Computed values

r²SCAN+rVV10 predicts that HfCl4 adsorbed on a full inhibitor layer of HCOOH (bound by HCOOH + OH* → CHO2* + H2O; 4.1 per nm²), less one molecule per cell, on amorphous SiO2 film surface with an areal OH density of 4.1/nm² (1.45 nm² cell) (remark: not checked against measurements; one patch of a glass that a learned potential made; the slab has a lower form) has a non-dissociative adsorption energy (negative if bound) of -1.19 eV. rev-vdW-DF2//r²SCAN+rVV10 predicts that tetrakis(dimethylamido)hafnium adsorbed on a full inhibitor layer of hexafluoroacetylacetone (enol) (bound by Hhfac + OH* → C5HO2F6* + H2O; 2.5 per nm²) on amorphous HfO2 with 6.7 OH per nm² (1.19 nm² cell) (remark: not checked against measurements; one patch of a glass that a learned potential made) has a non-dissociative adsorption energy (negative if bound) of -0.55 eV.